Calculated properties

At the vdW-DF-C09 level, tellurium substituting for antimony (site 1 of 2) in Al5 As3 Sb2 in Cm (on 1 of 6 sublattice sites) shows a calculated largest Eg near the Fermi energy of 1.185 eV and a calculated E_LUMO − E_HOMO of 0.000 eV.